DFT results

According to DFT (r2SCAN), orthorhombic intermetallic MnFe4 in Fmmm, orthorhombic has a density ρ of 7.66 g/cm^3, a ΔE vs. competing phases of 88 meV atom⁻¹, a cohesive energy of 4.29 eV atom⁻¹ and an electronic density of states at the Fermi level N(E_F) of 0.77 per eV per atom.
At the r2SCAN+rVV10 level, orthorhombic tantalum molybdenum telluride TaMoTe4 in Pmn21, orthorhombic shows a density ρ of 8.36 g/cm^3, a ΔE vs. competing phases of 6 meV atom⁻¹, a cohesive energy of 4.42 eV atom⁻¹ and an electronic density of states at the Fermi level N(E_F) of 0.38 per eV per atom.
According to DFT (r2SCAN), La3Zn4Ga4 in Immm has a density ρ of 6.61 g/cm^3, a ΔE vs. competing phases of 18 meV atom⁻¹, a cohesive energy of 3.24 eV atom⁻¹ and an electronic density of states at the Fermi level N(E_F) of 0.52 per eV per atom.
At the DFT (r2SCAN) level, triclinic ordered Hf0.75Zr0.25O2 in P1, triclinic shows a density ρ of 9.33 g/cm^3, a ΔE vs. competing phases of 20 meV atom⁻¹ and a cohesive energy of 7.73 eV atom⁻¹.